t-ZrO2 (001) slab in vacuum (P42/nmc, 4 cation layers), indices for (a, b, c) = (3.6, 3.6, 5.2) Å, 2 H2O(ads) per 26 Å² on each side / r2SCAN on r2SCAN+rVV10 geometries (remark: not checked against measurements; the film left that phase as it relaxed, and what it became depends on the search) / slab energy in excess of the bulk crystal and free H2O at 0 K, divided by the total area of both surfaces: -0.197 J/m^2 / relative energy (references: bulk monoclinic P21/c and free H2O, 0 K): 0.5 meV per cation
a free-standing (011) film of 8 cation layers cut from polar orthorhombic (Pca21) HfO2, polar axis c, at +1.5% biaxial strain, bare / r2SCAN on r2SCAN+rVV10 geometries (remark: not checked against measurements; includes the effect of the field from its faces' net charge; it may have no barrier to the lower form; only metastable) / surface excess energy per unit area, averaged over both sides and referenced to the equally strained crystal: 1.823 J/m^2 / total energy minus that of the strain-free bulk P21/c structure: 617.8 meV per cation
t-Hf0.5Zr0.5O2 (001) slab in vacuum (P42/nmc, 6 cation layers), indices in the a, b, c = 3.6, 3.6, 5.2 Å setting, Hf/Zr alternating plane by plane, after adsorption of 1 HF per side per 26 Å² cell / PBEsol on r2SCAN+rVV10 geometries (remark: not checked against measurements; the film left that phase as it relaxed, and what it became depends on the search) / slab energy in excess of the bulk crystal and free HF at 0 K, divided by the total area of both surfaces: -0.097 J/m^2 / relative energy (references: bulk monoclinic P21/c and free HF, 0 K): 80.8 meV per cation / reaction energy per HF taken up by the bare film (negative if exothermic): -2.387 eV